We ran GGA-PBEsol on cubic Pt<sub>3</sub>Al (-2.25% uniaxial strain along [111], other dimensions held) (remark: without LO-TO splitting) and found that its highest optical phonon frequency at Γ is 247 cm^-1.

When dinickel boride (space group I4/mcm) (-2% biaxial strain in the (001) plane) is calculated with r²SCAN (remark: without LO-TO splitting), the highest optical phonon frequency at Γ is 530 cm^-1.

When VNi<sub>5</sub> (space group C2/m) is calculated with HSE (remark: without LO-TO splitting), the highest optical phonon frequency at Γ is 283 cm^-1.

We ran r²SCAN on Cr3Si-type Mo<sub>3</sub>Sn (-3% biaxial strain in the (001) plane) (remark: without LO-TO splitting) and found that its highest optical phonon frequency at Γ is 276 cm^-1.